{"formula": "monoclinic HfO2", "case": "H_i–S_O, oxygen site having 3 hafnium neighbours, mean distance 2.08 Å, excess of spin-up over spin-down worth 1 μB at charge 0 and 0 μB at charge -1", "xc": "r2SCAN meta-GGA", "remark": "one charge is never the lowest (negative U); such barriers missed their lab check, and real ones can be far lower", "classical electron-capture energy barrier from the crossing of the configuration-coordinate curves, initial charge 0 [eV]": 0.09, "Marcus barrier height for electron trapping at the defect with charge 0 [eV]": 0.15}
{"formula": "rutile TiO2", "sg": "P42/mnm", "case": "vacancy of O, net spin 0 μB at charge +2 and 1 μB at charge +1", "xc": "DD-r2SCAN", "remark": "depends on the cell's size; the host also self-traps holes; such barriers missed their lab check, and real ones can be far lower", "classical hole-capture energy barrier from the crossing of the configuration-coordinate curves, initial charge +1 [eV]": 1.75}
{"formula": "4H-SiC", "case": "V_Si–P_Si, Si h site and Si k site, spin polarization 2 μB at q=+1, 3 μB at q=0, metastable atomic arrangement at q=+1", "xc": "HSE06 hybrid DFT", "remark": "the same atoms are lower as another defect; may be a broken-symmetry spin state; the spin is unsure; such barriers missed their lab check, and real ones can be far lower", "classical hole-capture energy barrier from the crossing of the configuration-coordinate curves, initial charge 0 [eV]": 0.22, "hole capture barrier from Marcus theory (initial charge state 0) [eV]": 0.24}
{"formula": "alpha-Al2O3", "case": "H_i–Zn_Al, total magnetic moment 1 μB for q = +1 and 0 μB for q = 0", "xc": "DD-r2SCAN", "remark": "the carrier changes its orbital on the way; from an extrapolated curve; such barriers missed their lab check, and real ones can be far lower", "classical hole-capture energy barrier from the crossing of the configuration-coordinate curves, initial charge 0 [eV]": 0.00}
{"formula": "wurtzite GaN", "sg": "P6_3mc", "case": "V_Ga–Mg_Ga, total magnetic moment 3 μB for q = -1 and 2 μB for q = -2", "xc": "HISS", "remark": "the spin is unsure; the pair isn't bound at some charges; from an extrapolated curve; such barriers missed their lab check, and real ones can be far lower", "classical electron-capture energy barrier from the crossing of the configuration-coordinate curves, initial charge -1 [eV]": 0.52, "classical hole-capture energy barrier from the crossing of the configuration-coordinate curves, initial charge -2 [eV]": 0.92}
{"formula": "rock-salt MgO", "case": "Tc_Mg defect, total magnetic moment 1 μB for q = 0 and 0 μB for q = -1", "xc": "HISS", "remark": "the carrier changes its orbital on the way; such barriers missed their lab check, and real ones can be far lower", "classical electron-capture energy barrier from the crossing of the configuration-coordinate curves, initial charge 0 [eV]": 0.07, "Marcus barrier height for electron trapping at the defect with charge 0 [eV]": 0.07}
{"formula": "cubic Y2O3", "sg": "Ia-3", "case": "Co on Y's site, on the Y site with 6 O neighbours at a mean 2.28 Å, net spin 3 μB at charge -1 and 2 μB at charge -2, in a metastable form at charge -1", "xc": "HSE06 hybrid DFT", "remark": "a real capture probably passes through an excited state; one vibration describes it poorly; such barriers missed their lab check, and real ones can be far lower", "classical electron-capture energy barrier from the crossing of the configuration-coordinate curves, initial charge -1 [eV]": 0.18, "Marcus barrier height for electron trapping at the defect with charge -1 [eV]": 0.11}
{"formula": "InGaZnO4", "sg": "P2/m", "case": "N on O's site next to Sn on In's site, with its cations ordered, on the In site with 6 O neighbours at a mean 2.19 Å and the O site with 1 Ga + 3 In neighbours at a mean 2.15 Å, net spin 1 μB at charge +3 and 2 μB at charge +2, in a metastable form at charge +2", "xc": "HISS", "remark": "it has rearranged away from the named sites; one charge is never the lowest (negative U); the pair isn't bound at some charges; one vibration describes it poorly; from an extrapolated curve; such barriers missed their lab check, and real ones can be far lower", "classical electron-capture energy barrier from the crossing of the configuration-coordinate curves, initial charge +3 [eV]": 0.14, "Marcus barrier height for electron trapping at the defect with charge +3 [eV]": 0.12, "hole capture barrier from Marcus theory (initial charge state +2) [eV]": 0.70}
{"formula": "monoclinic Ga2O3", "case": "V_O–Ca_Ga, O site: 3-fold Ga coordination, mean distance 1.91 Å, Ga site: 6-fold O coordination, mean distance 2.00 Å, net moment 1 μB (q = +2) and 0 μB (q = +1), metastable geometry for q = +2", "xc": "HISS", "remark": "the host also self-traps holes; such barriers missed their lab check, and real ones can be far lower", "classical hole-capture energy barrier from the crossing of the configuration-coordinate curves, initial charge +1 [eV]": 0.05, "hole capture barrier from Marcus theory (initial charge state +1) [eV]": 0.06}
{"formula": "tetragonal SrTiO3", "sg": "I4/mcm", "case": "Ir_Ti defect, total magnetic moment 1 μB for q = 0 and 0 μB for q = -1", "xc": "r2SCAN meta-GGA", "remark": "the carrier changes its orbital on the way; depends on the cell's size; may include a distortion of the host itself; from an extrapolated curve; such barriers missed their lab check, and real ones can be far lower", "classical hole-capture energy barrier from the crossing of the configuration-coordinate curves, initial charge -1 [eV]": 0.14}
{"formula": "zinc-blende CdTe", "case": "Pb_Cd defect, total magnetic moment 1 μB for q = +1 and 0 μB for q = 0", "xc": "HSE06 hybrid DFT", "remark": "such barriers missed their lab check, and real ones can be far lower", "classical electron-capture energy barrier from the crossing of the configuration-coordinate curves, initial charge +1 [eV]": 0.66, "Marcus barrier height for electron trapping at the defect with charge +1 [eV]": 0.84, "classical hole-capture energy barrier from the crossing of the configuration-coordinate curves, initial charge 0 [eV]": 0.10, "hole capture barrier from Marcus theory (initial charge state 0) [eV]": 0.07}
{"formula": "bixbyite In2O3", "case": "Os_In defect, indium site having 6 oxygen neighbours, mean distance 2.18 Å, excess of spin-up over spin-down worth 3 μB at charge +2 and 2 μB at charge +1", "xc": "r2SCAN meta-GGA", "remark": "the host also self-traps holes; such barriers missed their lab check, and real ones can be far lower", "classical hole-capture energy barrier from the crossing of the configuration-coordinate curves, initial charge +1 [eV]": 0.33}
{"formula": "monoclinic ZrO2", "case": "Pt_Zr defect, μ_tot(q = -1) = 1 μB, μ_tot(q = -2) = 0 μB, q = -1 in a metastable atomic configuration", "xc": "DD-r2SCAN", "remark": "one charge is never the lowest (negative U); such barriers missed their lab check, and real ones can be far lower", "classical electron-capture energy barrier from the crossing of the configuration-coordinate curves, initial charge -1 [eV]": 1.20, "Marcus barrier height for electron trapping at the defect with charge -1 [eV]": 1.21}
{"formula": "low quartz (SiO2)", "case": "Zr_Si–Zr_Si, μ_tot(q = 0) = 0 μB, μ_tot(q = -1) = 1 μB, q = 0 in a metastable atomic configuration", "xc": "r2SCAN meta-GGA", "remark": "the same atoms are lower as another defect; the pair isn't bound at some charges; from an extrapolated curve; such barriers missed their lab check, and real ones can be far lower", "classical electron-capture energy barrier from the crossing of the configuration-coordinate curves, initial charge 0 [eV]": 0.21, "Marcus barrier height for electron trapping at the defect with charge 0 [eV]": 0.19, "hole capture barrier from Marcus theory (initial charge state -1) [eV]": 2.27}
{"formula": "wurtzite AlN", "sg": "P6_3mc", "case": "P_Al defect, total magnetic moment 1 μB for q = -3 and 0 μB for q = -4", "xc": "HISS", "remark": "one charge is never the lowest (negative U); an unsure charge correction; such barriers missed their lab check, and real ones can be far lower", "classical electron-capture energy barrier from the crossing of the configuration-coordinate curves, initial charge -3 [eV]": 0.03, "Marcus barrier height for electron trapping at the defect with charge -3 [eV]": 0.02}
{"formula": "hafnon (HfSiO4)", "case": "N_O defect, μ_tot(q = +5) = 0 μB, μ_tot(q = +4) = 1 μB, q = +4 in a metastable atomic configuration", "xc": "HSE06 hybrid DFT", "remark": "it has rearranged away from the named sites; the same atoms are lower as another defect; a lower electronic state was found; an unsure charge correction; one vibration describes it poorly; such barriers missed their lab check, and real ones can be far lower", "classical hole-capture energy barrier from the crossing of the configuration-coordinate curves, initial charge +4 [eV]": 1.26}
{"formula": "β-Si3N4", "case": "Hf_Si–Ge_Si, μ_tot(q = -1) = 1 μB, μ_tot(q = -2) = 0 μB, q = -2 in a metastable atomic configuration", "xc": "r2SCAN meta-GGA", "remark": "one charge is never the lowest (negative U); such barriers missed their lab check, and real ones can be far lower", "classical electron-capture energy barrier from the crossing of the configuration-coordinate curves, initial charge -1 [eV]": 0.11, "Marcus barrier height for electron trapping at the defect with charge -1 [eV]": 0.12, "hole capture barrier from Marcus theory (initial charge state -2) [eV]": 1.85}